Simulation summary

r2SCAN+rVV10 predicts that the reaction Si2H6(g) → Si2H5* + H* (dissociative adsorption) at the two atoms of one dimer (bare Ge and bare Ge) on clean 2×1 two-atomic-layer Ge film on Si(001) (periodic surface cell, 2.36 nm²) has a transition-state interatomic distance of the Si–Ge bond made in the reaction of 2.86 Å, a transition-state interatomic distance of the H–Ge bond made in the reaction of 1.60 Å, a transition-state interatomic distance of the Si–H bond broken in the reaction of 1.99 Å and a lower-bound estimate of the transition structure's imaginary frequency of 178 1/cm.